DFT results

MgSc2ZrO6 (R3) was studied in r2SCAN, where its magnetic moment equals 0.00 μB/atom.

Pt₃P₇ (P1) was studied in r2SCAN+rVV10, where its magnetic moment equals 0.00 μB/atom.

VRuAs (F-43m) was studied in r2SCAN, where its magnetic moment equals 0.00 μB/atom.

Y₂CaO₄ (I-42d) was studied in r2SCAN, where its magnetic moment equals 0.00 μB/atom.

Within r2SCAN+rVV10, Cu₂AgAsO₄ (P-1) is found to have a magnetic moment of 0.01 μB/atom.

MoHf₃N₆ (Pna2₁) was studied in r2SCAN, where its magnetic moment equals 0.00 μB/atom.

Within r2SCAN, Hf₂La₃N₅ (I4/mmm) is found to have a magnetic moment of 0.00 μB/atom.

Within rev-vdW-DF2, Sn₂Se₂S (R-3m) is found to have a magnetic moment of 0.00 μB/atom.

Within r2SCAN, Mo₂WN₆ (I4₁/amd) is found to have a magnetic moment of 0.00 μB/atom.

Gd₃O₄ (C2/m) was studied in r2SCAN, where its magnetic moment equals 0.00 μB/atom.

YAuRu2O6 (P-1) was studied in r2SCAN (remark: the magnetic order is undecided), where its magnetic moment equals 0.00 μB/atom.

MoTiCrAuO₆ (Pmn2₁) was studied in r2SCAN+U (remark: the magnetic order is undecided), where its magnetic moment equals 0.40 μB/atom.

Pb₅Pd₃La₂ (Cmc2₁) was studied in r2SCAN, where its magnetic moment equals 0.00 μB/atom.

Within r2SCAN, Lu2RuCd (Pm-3m) is found to have a magnetic moment of 0.00 μB/atom.

InScN (P4/nmm) was studied in r2SCAN, where its magnetic moment equals 0.00 μB/atom.

Within r2SCAN+rVV10, Sc₂BiO₅ (P2₁/c) is found to have a magnetic moment of 0.00 μB/atom.

GeTc₂O₆ (Pbcn) was studied in HSE06, where its magnetic moment equals 0.00 μB/atom.

Within r2SCAN+rVV10, BiCrMg₂ (Pmma) is found to have a magnetic moment of 0.00 μB/atom.

Within r2SCAN, Ga₂MoB (Pmmm) is found to have a magnetic moment of 0.00 μB/atom.

Hf₃O₄ (P2₁) was studied in r2SCAN, where its magnetic moment equals 0.00 μB/atom.

Y₂Sr₃Sb₄ (Pmc2₁) was studied in r2SCAN, where its magnetic moment equals 0.00 μB/atom.

Sc4B3Bi (Pcca) was studied in r2SCAN (remark: the magnetic order is undecided), where its magnetic moment equals 0.07 μB/atom.

AgCoAs (P2₁/c) was studied in r2SCAN+rVV10, where its magnetic moment equals 0.06 μB/atom.

Within r2SCAN, WRhYO₆ (P2₁/c) is found to have a magnetic moment of 0.00 μB/atom.

CrNi2Ir (I4/mmm) was studied in r2SCAN, where its magnetic moment equals 0.00 μB/atom.

Within r2SCAN, Cu₃LaO₆ (C2/m) is found to have a magnetic moment of 0.00 μB/atom.

Within r2SCAN+rVV10, MnC₆O₂N₁₀H₈ (Aea2) is found to have a magnetic moment of 0.00 μB/atom.

Within r2SCAN+rVV10, TiSnO4 (P-421m) is found to have a magnetic moment of 0.00 μB/atom.

Lu2BeO4 (I-42d) was studied in r2SCAN, where its magnetic moment equals 0.00 μB/atom.

IrIn₂O₅ (P2/m) was studied in r2SCAN, where its magnetic moment equals 0.04 μB/atom.

Within r2SCAN+rVV10, Co₃MnV₂ (P-3m1) is found to have a magnetic moment of 1.30 μB/atom.

PtSb₂S₄ (I4cm) was studied in r2SCAN+rVV10, where its magnetic moment equals 0.00 μB/atom.